DFT results

Formula & Symmetry & Functional & R at λ = 450 nm [%] & R at λ = 550 nm [%] & R at λ = 633 nm [%] & R at λ = 650 nm [%] \\
\hline
Rh2Au3Zn4 & P-3m1, no. 164 & r2SCAN & 43 & 51 & 61 & 62 \\
SrCaNi2As2 & P-3m1, no. 164 & r2SCAN & 34 & 40 & 48 & 51 \\
ScTiNi4Ga2 & P-6m2 & r2SCAN & 55 & 54 & 51 & 50 \\
Sr2MgGa4Ge3 & P-4m2, no. 115 & r2SCAN & 58 & 62 & 59 & 58 \\
BaCaZn2Si2 & P-3m1 & r2SCAN & 36 & 48 & 47 & 48 \\
Dy2Pd2In & P4/mbm, no. 127 & r2SCAN & 49 & 47 & 51 & 53 \\
SrZr5N7 & Cmcm, no. 63 & r2SCAN & 28 & 22 & 18 & 17 \\
Y4HfZn5 & P4/mmm, no. 123 & r2SCAN & 50 & 50 & 49 & 50 \\
Y4Ru3Ga & P4/mmm, no. 123 & r2SCAN & 42 & 48 & 55 & 56 \\
Sc2GaP & Cmcm, no. 63 & r2SCAN & 47 & 45 & 47 & 46 \\
Mg4RhAu2 & R-3m, no. 166 & r2SCAN & 56 & 65 & 64 & 63 \\
BaCaZn17 & R3m, no. 160 & r2SCAN & 73 & 72 & 69 & 69 \\
CaScAl4 & F-43m, no. 216 & r2SCAN & 55 & 66 & 55 & 54 \\
ReFeP & Pnma, no. 62 & r2SCAN & 53 & 58 & 61 & 61 \\
MgZr3Rh2 & P4mm, no. 99 & r2SCAN & 54 & 50 & 53 & 53 \\
NdOs4B4 & P4_2/n, no. 86 & r2SCAN & 47 & 49 & 48 & 48 \\